First-principles data

compound, space group, system, method, remark, result
WTiSSe3, P3m1, +2% biaxial strain in the (0001) plane, PBE+D3(BJ), -, "electronic density of states near the Fermi level (within about 0.2 eV) 0.204 states/eV per atom; energy difference ΔE with respect to the unstrained lattice 9.622 meV per atom; average in-plane normal stress (+ tensile, − compressive) 3.912 GPa"
rhombohedral PtCu6, R-3m, -2% (0001) biaxial strain, optB88-vdW, -, electronic density of states near the Fermi level (within about 0.2 eV) 0.310 states/eV per atom
WTiO4, Cmmm, at 8 GPa, PBEsol, -, electronic density of states near the Fermi level (within about 0.2 eV) 0.559 states/eV per atom
B2 RhIn, -, -, rev-vdW-DF2, -, electronic density of states near the Fermi level (within about 0.2 eV) 0.597 states/eV per atom; average Fermi velocity 3.910 10⁵ m/s
tetragonal CaBi2Pb, P4/mmm, [100] axis strained uniaxially by +1%, LDA, -, electronic density of states near the Fermi level (within about 0.2 eV) 0.581 states/eV per atom; average Fermi velocity 6.848 10⁵ m/s; energy difference ΔE with respect to the unstrained lattice 0.058 meV per atom; uniaxial stress σ (positive in tension) 0.160 GPa
tetragonal Ca2CuNiO6, P4/mmm, -, PBEsol, -, electronic density of states near the Fermi level (within about 0.2 eV) 0.875 states/eV per atom; spin polarization around the Fermi energy -54.26 %
trigonal ZrPt2Se6, P-3m1, "under biaxial strain of +2.4% in the (0001) plane, other dimensions fixed", vdW-DF, -, electronic density of states near the Fermi level (within about 0.2 eV) 0.154 states/eV per atom
ε-TaN, P-62m, +1% (0001) biaxial strain, rev-vdW-DF2, "doubtful: the k-mesh, or the interpolation on it, may be too coarse", electronic density of states near the Fermi level (within about 0.2 eV) 0.095 states/eV per atom